Simulation summary

Compound & System & Method & Remark & Binding energy of H relative to an interstitial H 5.7 Å into the amorphous Si3N4, E_F at the conduction-band minimum of Al0.25Ga0.75N (positive = bound) [eV] \\
\hline
N dangling bond (backed by two Si) with added H near the interface of Si3N4 on the polar faces of Al0.25Ga0.75N & 2.8 Å deep in a-Si3N4 beyond interface no. 1 (metal-polar Al0.25Ga0.75N(0001)) & DFT-r2SCAN & one site in one model; a lower structure may be missing; the defect moves or rebonds away from this site; not checked against measurements & -0.17 \\